Crystal, Case, Functional, Remark, Result
polar orthorhombic (Pca21) Hf0.5Zr0.5O2 with Ti on 6.25% of the cation sites, "(111) thin film, 0% epitaxial strain, one Hf15Zr15Ti2O64 SQS supercell, lowest unconstrained path found for ferroelectric switching of 32 f.u.", HSE06 on r2SCAN+rVV10 geometries, not checked against measurements, switching barrier 40.7 meV per formula unit
wurtzite GaN with 2.08% B on the cation sublattice, "zero external stress, single Ga47BN48 SQS cell, concerted ferroelectric switching via layered hexagonal geometry", HSE06 on r2SCAN+rVV10 geometries, not checked against measurements, switching barrier 479.5 meV per formula unit
"Pca2₁ ZrO2 with 6.25% In on cation sites, compensated by vacancies on 1.56% of O sites", "fully relaxed, one Zr30In2O63 SQS, uniform shift-across (SA) switching path through Pbcm, O passing through the cation planes", r2SCAN+rVV10, not checked against measurements, "switching barrier 145.5 meV per formula unit; energy of the reversed state relative to the start, with the dopants left in place 11.1 meV per formula unit; spontaneous polarization (half the charge switched along c) 67.2 μC/cm²"
wurtzite Al0.67Sc0.33N with 4.17% In on the cation sublattice, "zero external stress, single Al30Sc16In2N48 SQS cell, concerted ferroelectric switching via layered hexagonal geometry", r2SCAN+rVV10, not checked against measurements, "switching barrier 94.4 meV per formula unit; energy of the reversed state relative to the start, with the dopants left in place 2.8 meV per formula unit; spontaneous polarization (half the charge switched along c) 110.3 μC/cm²"
wurtzite Al0.83Sc0.17N with 12.5% Y on the cation sublattice, "zero external stress, single Al34Sc8Y6N48 SQS cell, concerted ferroelectric switching via layered hexagonal geometry", r2SCAN meta-GGA, not checked against measurements, "switching barrier 152.6 meV per formula unit; energy of the reversed state relative to the start, with the dopants left in place -0.5 meV per formula unit"
polar orthorhombic (Pca21) ZrO2 with Mg on 3.12% of the cation sites and compensating vacancies on 1.56% of the O sites, "(001) film at -2% biaxial strain, one quasi-random Zr31MgO63 cell, lowest unconstrained path found for polarization reversal in 32 formula units", DFT (PBEsol), not checked against measurements; the path passes a structure below both polar states, switching barrier 25.8 meV per formula unit
polar orthorhombic (Pca21) Hf0.5Zr0.5O2 with Ce on 6.25% of the cation sites, "(111) thin film, -3% epitaxial strain, one Hf15Zr15Ce2O64 SQS supercell, lowest unconstrained path found for ferroelectric switching of 32 f.u.", r2SCAN+rVV10, not checked against measurements; the path passes a structure below both polar states, switching barrier 10.0 meV per formula unit
wurtzite ZnO with Ca on 33.3% of the cation sites, "stress-free, one quasi-random Zn32Ca16O48 cell, uniform polarization reversal through the layered hexagonal structure", DFT-LDA, not checked against measurements, "switching barrier 54.5 meV per formula unit; energy of the reversed state relative to the start, with the dopants left in place -1.1 meV per formula unit; spontaneous polarization (half the charge switched along c) 67.5 μC/cm²"